First-principles data

The reaction C8H11O3Si* + H* → C8H12O3Si at a full inhibitor layer of trimethoxy(phenyl)silane (bound by SiPh(OMe)3 + H* → SiC8H11O2* + CH4O; 2.1 per nm²) on amorphous SiO2 film surface with an areal OH density of 4.1/nm² (lateral cell area: 1.45 nm²) was studied in ωB97M-V//r²SCAN+rVV10 (remark: r2SCAN+rVV10 missed its lab check on layers' densities and losses; one patch of a glass that a learned potential made; the reference surface relaxed to a lower form; the slab has a lower form), where its kinetic barrier equals 1.80 eV, its reaction energy excluding product desorption equals 1.72 eV, its reaction energy including product desorption equals 3.01 eV and its desorption energy of the gaseous by-product equals 1.29 eV.
Within rev-vdW-DF2//r²SCAN+rVV10, the reaction Ge2H6(g) → GeH3* + GeH3* (dissociative adsorption) at the two atoms of the upper terrace's last dimer (bare Si and bare Si) on otherwise H-covered Si(001)-(2×1) with SB steps (rebonded) (4.73 nm² slab cell) (remark: r2SCAN+rVV10 missed its lab check on barriers) is found to have a surface reaction barrier from the adsorbed reactant, E_act of 0.47 eV, a ΔE‡ measured from the infinitely separated reactants of 0.07 eV and an effective energy barrier (largest climb from any state to any later state on the path) of 0.47 eV.